Computed values

TiPt5Sb (P4/mmm) / DFT-r2SCAN / electrons per atom (filled shells, Sb 5p): 3.3 / band centre from the Fermi level (filled shells, Sb 5p): -4.92 eV
GdRh3B2 (P6/mmm) / DFT-r2SCAN / electrons per atom (filled shells, Gd 5d): 2.1 / band centre from the Fermi level (filled shells, Gd 5d): -2.89 eV / electrons per atom (filled shells, Gd 4f): 7.1 / band centre from the Fermi level (filled shells, Gd 4f): -5.15 eV / electrons per atom (filled shells, Rh 4d): 8.2 / band centre from the Fermi level (filled shells, Rh 4d): -3.38 eV
triclinic C₅H₁₈N₂O₂₁Se₆V₃ (P1, triclinic) / r²SCAN+U+rVV10 / electrons per atom (filled shells, N 2p): 3.5 / band centre from the valence band top (filled shells, N 2p): -8.32 eV / electrons per atom (filled shells, H 1s): 0.5 / band centre from the valence band top (filled shells, H 1s): -6.66 eV / electrons per atom (filled shells, V 3d): 3.0 / band centre from the valence band top (filled shells, V 3d): -3.04 eV
hexagonal barium strontium yttrium oxide (BaSr₂Y₆O₁₂) (P6̄, hexagonal) / DFT-r2SCAN / electrons per atom (filled shells, Ba 5p): 5.9 / band centre from the valence band top (filled shells, Ba 5p): -11.34 eV / electrons per atom (filled shells, Y 4d): 1.2 / band centre from the valence band top (filled shells, Y 4d): -1.86 eV / electrons per atom (filled shells, O 2p): 5.1 / band centre from the valence band top (filled shells, O 2p): -1.26 eV
monoclinic TiLaSi₂O₇ (C2, monoclinic) / r²SCAN+U / electrons per atom (filled shells, La 5d): 1.1 / band centre from the valence band top (filled shells, La 5d): -5.22 eV / electrons per atom (filled shells, La 4f): 0.2 / band centre from the valence band top (filled shells, La 4f): -4.10 eV / electrons per atom (filled shells, Ti 3d): 2.0 / band centre from the valence band top (filled shells, Ti 3d): -2.95 eV
NaCu2TaS4 (Ama2) / DFT-r2SCAN / electrons per atom (filled shells, Cu 3d): 9.7 / band centre from the valence band top (filled shells, Cu 3d): -2.04 eV / electrons per atom (filled shells, Ta 5d): 3.9 / electrons per atom (filled shells, S 3p): 4.7 / band centre from the valence band top (filled shells, S 3p): -3.15 eV
Ba2IrZn (R3m) / r²SCAN+rVV10 / electrons per atom (filled shells, Ba 5p): 6.0 / band centre from the Fermi level (filled shells, Ba 5p): -14.07 eV / electrons per atom (filled shells, Ir 5d): 8.8 / band centre from the Fermi level (filled shells, Ir 5d): -2.04 eV / electrons per atom (filled shells, Zn 3d): 10 / band centre from the Fermi level (filled shells, Zn 3d): -7.28 eV
rhombohedral Sc-Mg-Zn compound Sc₂MgZn₁₆ (R3m, rhombohedral) / DFT-r2SCAN / electrons per atom (filled shells, Sc 3d): 2.4 / band centre from the Fermi level (filled shells, Sc 3d): -1.56 eV / electrons per atom (filled shells, Zn 3d): 10 / band centre from the Fermi level (filled shells, Zn 3d): -7.88 eV
orthorhombic CmBS₃ (Pna2₁, orthorhombic) / DFT-r2SCAN / electrons per atom (filled shells, Cm 6d): 1.8 / electrons per atom (filled shells, Cm 5f): 7.1 / band centre from the valence band top (filled shells, Cm 5f): -2.55 eV / electrons per atom (filled shells, B 2p): 2.2 / electrons per atom (filled shells, S 3p): 4.5 / band centre from the valence band top (filled shells, S 3p): -2.38 eV
triclinic C₉H₇CrO₃ (P1̄, triclinic) / r²SCAN+rVV10 / electrons per atom (filled shells, O 2p): 4.5 / band centre from the valence band top (filled shells, O 2p): -6.01 eV
CaSnSe2F (P4/nmm) / r²SCAN+rVV10 / electrons per atom (filled shells, Sn 5s): 1.5 / band centre from the Fermi level (filled shells, Sn 5s): -6.94 eV / electrons per atom (filled shells, Sn 5p): 1.6 / band centre from the Fermi level (filled shells, Sn 5p): -3.45 eV / electrons per atom (filled shells, Se 4p): 4.7 / band centre from the Fermi level (filled shells, Se 4p): -2.56 eV
tetragonal cobalt aluminum germanide (Co₆AlGe) (P4/mmm, tetragonal) / DFT-r2SCAN / electrons per atom (filled shells, Ge 4p): 3.3 / band centre from the Fermi level (filled shells, Ge 4p): -4.85 eV
orthorhombic gold aluminum germanide (Au₈AlGe₂) (Immm, orthorhombic) / DFT-r2SCAN / electrons per atom (filled shells, Au 5d): 9.7 / band centre from the Fermi level (filled shells, Au 5d): -4.95 eV / electrons per atom (filled shells, Al 3p): 2.4 / band centre from the Fermi level (filled shells, Al 3p): -4.74 eV / electrons per atom (filled shells, Ge 4s): 1.7 / band centre from the Fermi level (filled shells, Ge 4s): -8.64 eV
CaLa2In (P4/mmm) / DFT-r2SCAN / electrons per atom (filled shells, In 5p): 2.6 / band centre from the Fermi level (filled shells, In 5p): -1.15 eV
tetragonal lanthanum magnesium palladium antimonide (La₂MgPd₄Sb₃) (P4̄m2, tetragonal) / DFT-r2SCAN / electrons per atom (filled shells, Sb 5s): 1.5 / band centre from the Fermi level (filled shells, Sb 5s): -10.09 eV / electrons per atom (filled shells, Sb 5p): 3.6 / band centre from the Fermi level (filled shells, Sb 5p): -3.43 eV
hexagonal lanthanum manganese phosphide (La₂Mn₁₂P₇) (P6̄, hexagonal) / DFT-r2SCAN / electrons per atom (filled shells, La 5d): 2.6 / band centre from the Fermi level (filled shells, La 5d): -3.26 eV / electrons per atom (filled shells, La 4f): 0.2 / band centre from the Fermi level (filled shells, La 4f): -2.24 eV / electrons per atom (filled shells, Mn 3d): 5.7 / band centre from the Fermi level (filled shells, Mn 3d): -2.91 eV